We ran rev-vdW-DF2 on adsorbed CH on the (100) surface of rhodium (1.16 nm² of surface per periodic cell) and found that its average formation energy per adsorbate with respect to CH4 and H2 gases, 10.3 adsorbates/nm² is 0.73 eV, its average formation energy per adsorbate with respect to CH4 and H2 gases, 12.0 adsorbates/nm² is 0.92 eV and its average formation energy per adsorbate with respect to CH4 and H2 gases, 13.8 adsorbates/nm² is 1.11 eV.